First-principles data

## tetragonal Rh<sub>4</sub>CuAl<sub>5</sub> (P4/mmm, tetragonal)
DFT (r2SCAN) results
ΔE<sub>f</sub>: -0.99 eV per atom